Simulation summary

* InGaZnO₄ (amorphous), O atom (bonded to 1 Ga and 2 Zn; 3.30 Å from the defect) at interstitial H (charge -1; as H on metal; nearest metals Zn at 1.6 Å, In at 2.1 Å, Zn at 2.8 Å, In at 3.0 Å and Ga at 3.3 Å): r²SCAN (remark: such values missed their lab check; a learned potential made the glass; usually not the lowest form at this charge) quadrupole coupling C_Q of ¹⁷O 3.18 MHz, field-gradient asymmetry η 0.50